First-principles data

## InSb2Te4 (R-3m), 2D form, 1 layer
HSE06+D3(BJ) results
remark: doubtful
DOS near E_F (about ±0.2 eV): 0.422 states/eV per atom

## HfZrGa2 (I-4m2), (100) surface, 9.6 Å film
MGGAC results
DOS near E_F (about ±0.2 eV): 0.691 states/eV per atom

## Ta5Nb2 (I4/mmm)
HSE06 results
DOS near E_F (about ±0.2 eV): 1.132 states/eV per atom

## SrAu2Ag2(100) surface (I4/mmm), 4.1 Å film
PBEsol results
remark: doubtful
DOS near E_F (about ±0.2 eV): 0.267 states/eV per atom

## SrVCoP2 (I-4m2)
WC results
DOS near E_F (about ±0.2 eV): 0.826 states/eV per atom
near-E_F spin polarization: 28.11 %
highest spin magnetic moment among all atomic sites: 0.578 μ_B

## BaRh2Sn(10-10) surface (P6_3/mmc), 7.9 Å film
r²SCAN results
remark: doubtful
DOS near E_F (about ±0.2 eV): 0.788 states/eV per atom

## Ti2Ag3(110) surface (P4/nmm), 9.4 Å film
r²SCAN results
DOS near E_F (about ±0.2 eV): 0.645 states/eV per atom
near-E_F spin polarization: 8.16 %
highest spin magnetic moment among all atomic sites: 1.346 μ_B

## HfZrMoZn (P4mm), (110) surface, 4.8 Å film
r²SCAN+SOC results
DOS near E_F (about ±0.2 eV): 0.848 states/eV per atom

## Y2SnC(11-20) surface (R-3m), 5.4 Å film
SOGGA results
DOS near E_F (about ±0.2 eV): 0.595 states/eV per atom

## GaAl3N3Sb (P3m1), 2D form, 2 layers
LDA results
remark: doubtful
DOS near E_F (about ±0.2 eV): 0.206 states/eV per atom

## NbW2Mo3(010) surface (Cmmm), 14.2 Å film
r²SCAN+D3(BJ)-ATM results
DOS near E_F (about ±0.2 eV): 0.967 states/eV per atom

## ZrPt7Si2(100) surface (I4/mmm), 6.0 Å film
optB88-vdW results
DOS near E_F (about ±0.2 eV): 0.590 states/eV per atom

## FeCo4Ni7 (P-1), (001) surface, 6.0 Å film
HSE06 results
DOS near E_F (about ±0.2 eV): 0.267 states/eV per atom
near-E_F spin polarization: -4.45 %
highest spin magnetic moment among all atomic sites: 3.330 μ_B

## Rb2NaNiF6 (Fm-3m)
PBEsol results
DOS near E_F (about ±0.2 eV): 0.478 states/eV per atom
near-E_F spin polarization: 100 %
highest spin magnetic moment among all atomic sites: 0.795 μ_B

## Pd6CuGa5(001) surface (P2/m), 18.4 Å film
PBEsol results
DOS near E_F (about ±0.2 eV): 0.376 states/eV per atom

## Mg3Y4Bi(11-20) surface (R-3m), 10.6 Å film
WC results
DOS near E_F (about ±0.2 eV): 1.070 states/eV per atom

## Sc4Pt2Ag(0001) surface (R-3m), 14.8 Å film
r²SCAN results
DOS near E_F (about ±0.2 eV): 0.694 states/eV per atom

## Ti7Ni6(10-11) surface (R-3m), 8.2 Å film
PBEsol results
DOS near E_F (about ±0.2 eV): 1.450 states/eV per atom

## Ti3Sn2N5 (C2/m), (100) surface, 15.0 Å film
r²SCAN results
DOS near E_F (about ±0.2 eV): 0.185 states/eV per atom

## ScPd2Ga(110) surface (Fm-3m), 20.0 Å film
LDA (VWN) results
DOS near E_F (about ±0.2 eV): 0.537 states/eV per atom

## Hf6NO (R-3)
r²SCAN+D3(BJ) results
DOS near E_F (about ±0.2 eV): 0.407 states/eV per atom

## TiTaIn2(110) surface (P4/mmm), 8.3 Å film
r²SCAN results
DOS near E_F (about ±0.2 eV): 0.784 states/eV per atom

## Ca2Cu2Ga(010) surface (C2/c), 11.1 Å film
HSE12s results
DOS near E_F (about ±0.2 eV): 0.498 states/eV per atom

## Sr2Pd2Bi3, (100) film, about 11 Å thick (on the ordered crystal's own axes)
LDA results
DOS near E_F (about ±0.2 eV): 0.299 states/eV per atom